- TiRh3In2 (P4/mmm): r2SCAN density of states within about 0.4 eV of the Fermi level 0.512 states/eV per atom